r2SCAN meta-GGA gives a neutral vacant Au site (VAu) in Cu2AuPd5 (space group #139) (calculated in a cell of 32 atoms) an average nearest-neighbor outward relaxation at the defect site of -0.061 Å and a maximum host-atom displacement of 0.087 Å.
DFT (PBEsol) gives a neutral vacant Mo site (VMo) in Co4MoNb (space group #166) (calculated in a cell of 36 atoms) an average nearest-neighbor outward relaxation at the defect site of -0.029 Å and a maximum host-atom displacement of 0.342 Å.
r2SCAN meta-GGA gives a neutral vacant In site (VIn) (4-fold site) in In7Ni3 (space group #229) (calculated in a cell of 40 atoms) an average nearest-neighbor outward relaxation at the defect site of 0.090 Å and a maximum host-atom displacement of 0.283 Å.
r2SCAN meta-GGA gives a neutral vacant Ba site (VBa) (8-fold site) in Ba2SiS4 (space group #11) (calculated in a cell of 28 atoms) an average nearest-neighbor outward relaxation at the defect site of 0.093 Å and a maximum host-atom displacement of 0.273 Å.
r2SCAN meta-GGA gives a neutral P-on-In antisite in InAl4PAs4 (space group Imm2) (50-atom cell) an average nearest-neighbor outward relaxation at the defect site of -0.084 Å and a maximum host-atom displacement of 0.102 Å.
r2SCAN meta-GGA gives a neutral vacant Al site (VAl) in AlRbS2 (space group #40) (calculated in a cell of 48 atoms) an average nearest-neighbor outward relaxation at the defect site of -0.072 Å and a maximum host-atom displacement of 0.868 Å.
r2SCAN meta-GGA predicts that a neutral vacant Cr site (Va_Cr) (next to 2 Cr and 6 V) in Cr5V3 (space group #229) (calculated in a cell of 32 atoms) has an average nearest-neighbor outward relaxation at the defect site of -0.057 Å and a maximum host-atom displacement of 0.071 Å.
r2SCAN meta-GGA predicts that neutral Al on the Ru site (AlRu) (site 1 of 2) in Al6Co3RhRu2 (space group #6) (calculated in a cell of 36 atoms) has an average nearest-neighbor outward relaxation at the defect site of 0.099 Å and a maximum host-atom displacement of 0.120 Å.
r2SCAN meta-GGA predicts that a neutral vacant Rh site (VRh) (next to 4 Hf, 1 Mg and 3 Zn) in ZnRh4Hf2Mg (space group #166) (calculated in a cell of 32 atoms) has an average nearest-neighbor outward relaxation at the defect site of -0.052 Å and a maximum host-atom displacement of 0.112 Å.
r2SCAN meta-GGA gives neutral Cu on the Rh site (CuRh) in CuRh (space group #129) (calculated in a cell of 32 atoms) an average nearest-neighbor outward relaxation at the defect site of -0.013 Å and a maximum host-atom displacement of 0.023 Å.
r2SCAN meta-GGA gives a neutral vacant Ge site (VGe) (4-fold site) in LaLiGe2 (space group #62) (calculated in a cell of 32 atoms) an average nearest-neighbor outward relaxation at the defect site of -0.128 Å and a maximum host-atom displacement of 0.292 Å.
r2SCAN meta-GGA gives a neutral vacant O site (VO) (site 7 of 8) in ordered Cd0.5Zn0.5O (space group #8) (calculated in a cell of 32 atoms) an average nearest-neighbor outward relaxation at the defect site of -0.168 Å and a maximum host-atom displacement of 0.315 Å.
r2SCAN meta-GGA predicts that a neutral vacant O site (VO) in AlSr2BaO (space group #47) (calculated in a cell of 30 atoms) has an average nearest-neighbor outward relaxation at the defect site of 0.139 Å and a maximum host-atom displacement of 0.172 Å.
r2SCAN meta-GGA predicts that a neutral vacant N site (VN) (site 5 of 5) in W4Ta2CN5 (space group #156) (calculated in a cell of 48 atoms) has an average nearest-neighbor outward relaxation at the defect site of -0.001 Å and a maximum host-atom displacement of 0.044 Å.
r2SCAN meta-GGA gives neutral Cu on the Au site (CuAu) (10-fold site) in Cu2Au10Ca (space group #2) (calculated in a cell of 26 atoms) an average nearest-neighbor outward relaxation at the defect site of -0.064 Å and a maximum host-atom displacement of 0.108 Å.
r2SCAN meta-GGA predicts that a neutral Pt vacancy in MnFe2PtNi2 (space group Pmmm) (36-atom cell) has an average nearest-neighbor outward relaxation at the defect site of -0.050 Å and a maximum host-atom displacement of 0.063 Å.
DFT (PBEsol) predicts that a neutral Zr vacancy (next to 1 Ga, 12 Mn and 3 Zr) in Zr3Mn8Ga (space group P3m1) (36-atom cell) has an average nearest-neighbor outward relaxation at the defect site of -0.045 Å and a maximum host-atom displacement of 0.294 Å.
HSE06 hybrid DFT gives a neutral vacant Li site (VLi) (site 1 of 3) in RuLi3O4 (space group #13) (calculated in a cell of 32 atoms) an average nearest-neighbor outward relaxation at the defect site of 0.074 Å and a maximum host-atom displacement of 0.121 Å.
r2SCAN meta-GGA gives a neutral vacant In site (VIn) in InPdTi6 (space group #200) (calculated in a cell of 32 atoms) an average nearest-neighbor outward relaxation at the defect site of -0.023 Å and a maximum host-atom displacement of 0.023 Å.
r2SCAN meta-GGA gives a neutral Hf vacancy (site 1 of 2) in Hf3NbC4 (space group Cmmm) (32-atom cell) (remark: doubtful: the cell's symmetry or starting geometry may have kept it from a lower structure) an average nearest-neighbor outward relaxation at the defect site of 0.112 Å and a maximum host-atom displacement of 0.113 Å.
r2SCAN meta-GGA gives a neutral vacant Mn site (VMn) in NiMnSrGe2 (space group #119) (calculated in a cell of 25 atoms) an average nearest-neighbor outward relaxation at the defect site of -0.345 Å and a maximum host-atom displacement of 0.369 Å.
r2SCAN meta-GGA gives neutral Ta on the Si site (TaSi) (site 7 of 7) in TaSi7C8 (space group #8) (calculated in a cell of 32 atoms) an average nearest-neighbor outward relaxation at the defect site of 0.133 Å and a maximum host-atom displacement of 0.175 Å.
r2SCAN meta-GGA gives a neutral Zn vacancy (next to 1 Co, 1 Mg and 12 Zn) in MgCoZn11 (space group P-1) (26-atom cell) (remark: doubtful: a label or description may not fit the structure that was computed) an average nearest-neighbor outward relaxation at the defect site of -0.145 Å.
r2SCAN meta-GGA gives a neutral vacant O site (VO) (site 6 of 8) in Al2Mg3GeO8 (space group #8) (calculated in a cell of 28 atoms) an average nearest-neighbor outward relaxation at the defect site of 0.013 Å and a maximum host-atom displacement of 0.128 Å.